Calculated properties

Hf6PtAl2 in P-62m, No. 189 by LAK (remark: doubtful: it includes the strain energy of another functional's geometry) → formation enthalpy -0.53 eV/atom
Sc5Co4Sb in P4/mmm, No. 123, AFM, alternating (110) planes by DFT-PBEsol → mean atomic volume 16.1 Å³ per atom
Hf4Cr2IrRh in P4/mmm, No. 123 by DFT (r2SCAN) → density of electronic states g(E) within roughly 0.2 eV on either side of the Fermi level 0.508 states/eV per atom, DOS spin polarization near EF -61.56 %, largest local magnetic moment (spin contribution) 1.899 Bohr magnetons
SnPb4S2Te3 in I4mm, No. 107 by PET-OMAD-S (machine-learned potential) → lowest optical-branch frequency at the BZ center (negative for an imaginary mode) -67.21 cm⁻¹